Computed values

BaMn₂Bi₂ (space group I4/mmm, No. 139), pressurized to 0.5 GPa | r²SCAN | volume: 30 Å³/atom
MgNbGa₂ (space group P4/mmm, No. 123) | MACE-MPA-0 (machine-learned potential) | bulk modulus: 99 GPa
BaTiV₂O₈ (space group P3̄m1, No. 164) | r²SCAN | theoretical band gap: 2.7 eV
MgCd3SeTe3 (space group Pmm2), -1% uniaxial strain along [010] | r²SCAN | longest distance from Cd to its first shell of neighbours: 2.830 Å | mean transverse strain: 0.351 %
NaHg₂AlS₄ (space group I4̄2m, No. 121) | r²SCAN (remark: without LO-TO splitting) | highest zone-center phonon: 441 cm-1
BaPd₂Ga (space group R3̄m, No. 166) | SevenNet-l3i5 (machine-learned potential) (remark: without LO-TO splitting) | highest zone-center phonon: 175 cm-1
NaGaGeSe₂S₂ (space group C2, No. 5) | GGA-PBEsol | static dielectric constant: 9
ZrTaNb2N4 (space group P4mm) | M06-SX | density of states within about 0.2 eV of the Fermi level: 0.298 states/eV per atom
NiAs-type ScTe (space group P63/mmc), +1% uniaxial strain along [1-100] | GGA-PBEsol | volume: 25 Å³/atom
Zr₃Sn (space group Pmmn, No. 59) | HSE | density of states within about 0.2 eV of the Fermi level: 0.639 states/eV per atom
Sr₄MnCuO₆ (space group C2/m, No. 12) | HSE | formation energy: -2.3 eV/atom
Al₂BP₃ (space group P3m1, No. 156) | GGA-PBEsol | volume: 17 Å³/atom
FeAl (space group Imma, No. 74), pressurized to 6 GPa | r²SCAN+SOC (remark: doubtful: the cells may differ in a second way, such as a distortion that only some of them made, so their differences needn't come from the stated change) | magnetic moment: 1.0 μB/atom
Sb₂SSeTe (space group P2₁/m, No. 11) | SCAN (remark: doubtful: it includes the strain energy of another functional's geometry) | formation energy: -0.2 eV/atom
Ba2Pt2SnSbGe4 (space group Amm2) | r²SCAN | volume: 24 Å³/atom
Cs4BeSb2 (space group R-3m) | r²SCAN+D3(BJ)-ATM (remark: without LO-TO splitting) | highest zone-center phonon: 715 cm-1
PtSi (space group P4/nmm, No. 129) | r²SCAN | density of states within about 0.2 eV of the Fermi level: 0.128 states/eV per atom
wurtzite ZnS (space group P6₃mc, No. 186), uniaxial [11̄00] strain of -3% | WC | energy relative to the unstrained cell: 5.213 meV/atom | uniaxial stress, positive in tension: -2.767 GPa
NbGa₃ (space group I4/mmm, No. 139), [001] axis strained by +1.6%, remaining dimensions unchanged | GGA-PBEsol (remark: without LO-TO splitting) | highest zone-center phonon: 249 cm-1
Zr₂SiN (space group R3̄m, No. 166) | PET-OMAD-S (machine-learned potential) | bulk modulus: 160 GPa
B1 RbCl | HSE | theoretical smallest direct gap: 6.169 eV [experiment: band gap 8.2 eV (rocksalt, 80 K, direct, Γ15(3/2)-Γ1 interband threshold, optical absorption)]
HfZrPd4 (space group F-43m) | GGA-PBEsol | volume: 17 Å³/atom
SrCa₂O₃ (space group Immm, No. 71) | r²SCAN+D4 | electron effective mass: 0.41 m_e
Hf₂W₃Pt (space group R3̄m, No. 166) | PET-OMat-S (machine-learned potential) | lowest optical phonon at the zone centre (negative if imaginary): 88.45 cm⁻¹